First-principles data

Ag2BiZn2AlTe2O12 [I41/acd] | r²SCAN | net magnetization 0.00 μB per atom
BiAlTeO$_6$ [P$\bar{3}$1c, #163] | r²SCAN | net magnetization 0.00 μB per atom
CoAl$_2$ [Fm$\bar{3}$m, #225] | GGA-PBEsol | net magnetization 0.00 μB per atom
antiperovskite Mn3HgN [Pm-3m] | r²SCAN | net magnetization 0.73 μB per atom
Li$_3$Sc$_3$Mo$_4$S$_{14}$ [P1, #1] | r²SCAN | net magnetization 0.00 μB per atom
Ga$_5$Al$_3$Se$_{12}$ [R3m, #160] | r²SCAN+rVV10 | net magnetization 0.00 μB per atom
MgHgAs$_8$ [P2$_1$, #4] | r²SCAN | net magnetization 0.00 μB per atom
Th$_2$Te$_3$ [Pnma, #62] | r²SCAN+rVV10 | net magnetization 0.00 μB per atom
InGa$_3$O$_4$(OH)$_4$ [Pm, #6] | r²SCAN | net magnetization 0.00 μB per atom
LiInSi$_2$N$_4$ [I$\bar{4}$2m, #121] | r²SCAN | net magnetization 0.00 μB per atom
MgAl$_3$SiP$_5$ [P1, #1] | r²SCAN | net magnetization 0.00 μB per atom
Be$_4$HfN$_4$ [P$\bar{3}$m1, #164] | r²SCANh | net magnetization 0.00 μB per atom
ZnTeO$_3$ [Pnma, #62] | r²SCANh | net magnetization 0.00 μB per atom
LiPtSb [P63/mmc] | r²SCAN | net magnetization 0.00 μB per atom
PdAg$_6$Sn$_4$Si$_6$As$_{12}$ [I$\bar{4}$3m, #217] | r²SCAN | net magnetization 0.00 μB per atom
HfCuSi [Pnma] | GGA-PBEsol | net magnetization 0.00 μB per atom
Y$_2$MoO$_6$ [C2/c, #15] | r²SCAN | net magnetization 0.00 μB per atom
CsKSb$_2$S$_4$ [C2, #5] | r²SCAN+rVV10 | net magnetization 0.00 μB per atom
LiAs$_3$O$_8$ [Cmmm, #65] | r²SCAN | net magnetization 0.00 μB per atom
BaSrScGaO5 [C2] | r²SCAN | net magnetization 0.00 μB per atom
Pd$_4$Cu$_2$AgH$_3$ [I4mm, #107] | r²SCAN+rVV10 | net magnetization 0.00 μB per atom
Sr$_2$LaO$_3$ [C2/m, #12] | r²SCAN+rVV10 | net magnetization 0.00 μB per atom
orthorhombic LaYO$_3$ | r²SCAN | net magnetization 0.00 μB per atom
SrCoN [P4/mmm, #123] | r²SCAN | net magnetization 0.00 μB per atom